First-principles data

| formula | system | method | remark | mean length of the Si-O bonds to the surface [Å] | mean Bader charge of a molecule's largest adsorbed fragment [e] | change in the cell's dipole moment from the uninhibited surface (positive if its positive end points outward) [e Å] |
|---|---|---|---|---|---|---|
| amorphous HfO2 with 6.7 OH per nm² | inhibitor layer of dichlorodimethylsilane (bound by SiMe2Cl2 + H* → SiC2H6Cl* + HCl), 1.19 nm² cell, 0.8 molecules per nm² | r2SCAN+rVV10 | one patch of a glass that a learned potential made | 1.61 | 0.83 | -0.24 |